DFT results

Within r2SCAN+rVV10, CsTi5Te8 (C2/m, no. 12) is found to have an elastic constant (C44) of 28.5 GPa, an elastic constant (C55) of 23.0 GPa, an elastic constant (C66) of 35.6 GPa, an elastic constant (C15) of 6.6 GPa, an elastic constant (C25) of 2.4 GPa and an elastic constant (C35) of -1.0 GPa.
Within r²SCAN, YCo2Ga (R-3m) is found to have a formation energy of -0.2 eV per atom.
Rb2SbCl3F2 (P-1, no. 2) was studied in r2SCAN+rVV10, where its bulk modulus equals 21 GPa.
Within r2SCAN shifted to the HSE06 gap, AgPtF5 (C2/c, no. 15) is found to have a refractive index at long wavelengths of 2.23, an electronic permittivity of 4.99, a refractive index at 589 nm of 1.91, a birefringence at long wavelengths of 0.346, a birefringence at 589 nm of 0.338 and an onset of direct absorption at 1 per μm of 1.35 eV.
C10H18AuClCuN4O4 (C2221, no. 20) was studied in r2SCAN+rVV10, where its formation energy equals -0.1 eV per atom.
Within r²SCAN, Ca3Mg2Ag3 (P63/mcm, no. 193) is found to have a formation energy of -0.2 eV per atom.
Within r²SCAN, SrMgSn2 (Pnma) is found to have an absorption of a small sphere in water (400 to 700 nm) of 11 μm²/μm³ and an absorption of a small sphere in water (700 to 1350 nm) of 3.3 μm²/μm³.
Within r2SCAN+rVV10 shifted to the HSE06 gap, TlAuI6 (P-1, no. 2) is found to have a theoretical onset above band gap of 0.39 eV, an onset of direct absorption at 10 per μm of 1.72 eV, a direct absorption at 589 nm of 20 per μm and an efficiency of an ideal solar cell 0.5 μm thick by direct absorption of 22.4 %.